Calculated properties

Within TASK, cadmium titanium oxide (CdTiO3) (space group I4/mcm, tetragonal) (remark: doubtful) is found to have a hole effective mass (harmonic mean over directions) of 1.933 m₀.
aluminium tetraoxycarbide (Al4CO4) (space group Cmc21, orthorhombic) (+6.75% [010]/[100] shear strain) was studied in WC (remark: doubtful), where its hole effective mass (harmonic mean over directions) equals 4.259 m₀.
HgZn4S3Se2 (space group Imm2, orthorhombic) was studied in r²SCAN, where its hole effective mass (harmonic mean over directions) equals 0.355 m₀.
Within GGA-PBEsol, karrooite (magnesium dititanate) (-1.6% (010) biaxial strain) is found to have a hole effective mass (harmonic mean over directions) of 0.995 m₀, a strain energy of 5.633 meV per atom and a mean in-plane stress (negative in compression) of -4.783 GPa.
Mg6TiO8 (space group Fm-3m, cubic) (under uniaxial strain of +2% in the [001] direction) was studied in r²SCAN, where its hole effective mass (harmonic mean over directions) equals 1.909 m₀, its strain energy equals 2.483 meV per atom and its stress along the uniaxial loading direction (positive for tension) equals 3.883 GPa.
scheelite-type calcium molybdenum oxide (space group I41/a, tetragonal) (biaxially strained by +1.6% in the (100) plane, cell otherwise fixed) was studied in BEEF-vdW, where its hole effective mass (harmonic mean over directions) equals 2.534 m₀, its strain energy equals 2.709 meV per atom and its mean in-plane stress (negative in compression) equals 2.299 GPa.
CsKInBi (space group R3m) (at 1.5 GPa) was studied in LAK, where its hole effective mass (harmonic mean over directions) equals 0.574 m₀.
Y2ScGaN4 (space group Cmmm) was studied in r²SCAN, where its hole effective mass (harmonic mean over directions) equals 0.365 m₀, its G_VRH equals 100.5 GPa, its isotropic Young's modulus in the Voigt–Reuss–Hill (VRH) scheme equals 252.5 GPa, its ν_H equals 0.256 and its longitudinal acoustic velocity (polycrystalline average) equals 7.403 km s⁻¹.
SnGeSe2 (space group Pmn21) (+1% uniaxial strain along [100], other dimensions held) was studied in r²SCAN, where its hole effective mass (harmonic mean over directions) equals 0.287 m₀.
BeHgSiSe4 (space group I-4, tetragonal) was studied in GGA-PBEsol, where its hole effective mass (harmonic mean over directions) equals 0.279 m₀, its G_VRH equals 24.76 GPa, its isotropic Young's modulus in the Voigt–Reuss–Hill (VRH) scheme equals 62.77 GPa, its elastic stiffness constant C11 equals 66.03 GPa and its elastic stiffness constant C12 equals 29.62 GPa.
TiSi2O6 (space group C2) (+3.6% uniaxial strain along [010]) was studied in rSCAN, where its hole effective mass (harmonic mean over directions) equals 2.825 m₀.
Within GGA-PBEsol, Ba2Lu2Se5 (space group Ima2, orthorhombic) is found to have a hole effective mass (harmonic mean over directions) of 0.391 m₀.